Calculated properties

Formula & Symmetry & Case & Theory & Remark & Result \\
\hline
LiLa2FeO6 & R-3 & Pt substituting for Fe, 1 in 4 & r2SCAN0 & not the ground state; doubtful & calculated largest eigenvalue gap in the neighborhood of the Fermi level 2.111 eV \\
SnTe4Y5 & I4/m & neutral tellurium vacancy (V_Te), 30 atoms/cell & hybrid DFT (HSE06) & - & electronic density of states near the Fermi level (within about 0.4 eV) 0.431 states/eV per atom \\
AuBaSn(100) surface & Imm2 & thickness t = 9.9 Å & DFT (PBEsol) & - & E_surf 0.75 J/m² \\
AuBa2ClO2 & R-3m & - & HISS & - & bulk elastic modulus 47 GPa \\
Mg3Y2Sc & P4/mmm & - & DFT (PBEsol) & without LO-TO splitting & maximum zone-center phonon frequency (no LO-TO splitting) 245 cm^-1 \\
Ti2Si5C7 & R3m & - & SCAN & doubtful: it includes the strain energy of another functional's geometry & heat of formation -0.25 eV/atom \\
MoS2Se2Ta & - & isolated sheet & hybrid DFT (HSE06) & - & electronic density of states near the Fermi level (within about 0.4 eV) 0.314 states/eV per atom \\
Hg4ZnSe2Te3 & R3m & (11-20) surface, 8.9 Å film & DFT (PBEsol) & - & E_vac − E_CBM 4.34 eV \\
Co5Ni2Rh & Pmmn & neutral cobalt-on-nickel antisite (Co_Ni), 32 atoms/cell & mBEEF & - & electronic density of states near the Fermi level (within about 0.4 eV) 0.753 states/eV per atom; DOS spin polarization near E_F -63.91 %; total spin moment m_s of the cell 46.89 Bohr magnetons; highest spin magnetic moment among all atomic sites 1.988 Bohr magnetons \\
Zr2PdGa & P4/mmm & (110) surface, 4.3 Å film & DFT (PBEsol) & - & electronic density of states near the Fermi level (within about 0.2 eV) 1.618 states/eV per atom \\
Nb & - & (001)-oriented film, ~14 Å thick, outermost Nb replaced by Mo & rMS-RPBEl & - & electronic density of states near the Fermi level (within about 0.2 eV) 0.777 states/eV per atom \\
L12 CrPt3 & Pm-3m & antimony substitutional on chromium (Sb_Cr), sublattice concentration 1/8 & DFT (r2SCAN) & - & lattice parameter along the a axis 3.916 Å; avg. dopant–NN distance (12 neighbors) 2.815 Å; volumetric strain based on volume per atom 1.730 % \\
AlAsSSi & P3m1 & isolated sheet, 3-layer-thick film & DFT-LDA & doubtful & E_vac − E_CBM 5.30 eV \\
HfZr2Ag & P4/mmm & (110) surface, 4.4 Å film & hybrid DFT (HSE06) & - & work function φ 3.97 eV \\
As2Sb2Se2Te & Pm & - & hybrid DFT (HSE06) & doubtful: it includes the strain energy of another functional's geometry & enthalpy of mixing ΔH_mix from the R-3m end members As2Sb2Te3 and As2Sb2Se3 12.39 meV/atom \\
NbW & P4/nmm & - & DFT-LDA & - & calculated E_g 0.00 eV \\
CCdFKO3 & P-6c2 & nitrogen substitutional on oxygen (N_O), sublattice concentration 1/18 & DFT (r2SCAN) & - & total spin moment m_s of the cell 1 Bohr magnetons; highest spin magnetic moment among all atomic sites 0.404 Bohr magnetons \\
Al4LaNb2 & I4/mmm & neutral lanthanum vacancy (V_La), supercell size: 28 atoms, reference: pure elements & TM & doubtful: it includes the strain energy of another functional's geometry & defect formation enthalpy ΔH_f 3.57 eV \\
D019 Co3Mo & - & gallium substitutional on cobalt (Ga_Co), sublattice concentration 1/18 & DFT (PBEsol) & - & substitutional energy 0.08 eV \\
Cd2Zn6SeS5Te2 & Cm & - & PET-OMat-S (machine-learned potential) & - & V/N 24.3 Å3/atom \\
GaO8RuSr4 & Cmmm & sodium substitutional on strontium (Na_Sr) (site 2 of 2), 12.5% Na substitution & HISS & not the ground state; doubtful: the cell isn't fully relaxed & calculated largest eigenvalue gap in the neighborhood of the Fermi level 2.413 eV; calculated E_LUMO − E_HOMO 0.000 eV; total spin moment m_s of the cell 5 Bohr magnetons; highest spin magnetic moment among all atomic sites 1.876 Bohr magnetons \\
MnCoPd6 & P4/mmm & neutral O interstitial, 32-atom cell & DFT (r2SCAN) & - & electronic density of states near the Fermi level (within about 0.4 eV) 0.769 states/eV per atom; DOS spin polarization near E_F -31.05 %; highest spin magnetic moment among all atomic sites 4.195 Bohr magnetons \\
In7GaSb8 & P-4m2 & Ge substituting for Sb (site 4 of 4), 6.25% Ge & DFT (r2SCAN) & - & lattice parameter along the a axis 4.585 Å; lattice parameter c 25.85 Å; avg. dopant–NN distance (4 neighbors) 2.585 Å; volumetric strain based on volume per atom -1.399 % \\
ordered AgZnIn0.5Ga0.5 & Pm & - & PET-MAD-S 1.6 (machine-learned potential) & - & V/N 17.6 Å3/atom \\
Ga4ScTi2(101) surface & I4/mmm & thickness t = 12.5 Å & hybrid DFT (HSE06) & - & calculated E_g 0.00 eV \\
HfRu3Zr2 & P4/mmm & niobium substitutional on hafnium (Nb_Hf), sublattice concentration 1/4 & PET-OMat-S (machine-learned potential) & - & substitutional energy 1.27 eV \\
TiV3(100) surface & P4/nmm & thickness t = 6.0 Å & r2SCAN+rVV10 & - & E_surf 2.69 J/m² \\
ordered MoSe1.6Te0.4 & - & isolated sheet & DFT (PBEsol) & - & IP 5.22 eV \\
CdHgS2 & P3m1 & (11-20) surface, 4.1 Å film & HSE12s & - & IP 6.44 eV \\
AlCoCu2Ti & Cmcm & - & EAM (force field) & - & V/N 13.8 Å3/atom \\
As2Ge & - & neutral germanium-on-arsenic antisite (Ge_As) (site 4 of 4) in a sheet, 48 atoms/cell & DFT-LDA & doubtful: the moment doesn't fit the electron count, so bands are partly filled on this k-mesh & total spin moment m_s of the cell 0.500 Bohr magnetons; highest spin magnetic moment among all atomic sites 0.236 Bohr magnetons \\
RhV(100) surface & Cmmm & thickness t = 14.4 Å & HISS & - & calculated E_g 0.00 eV \\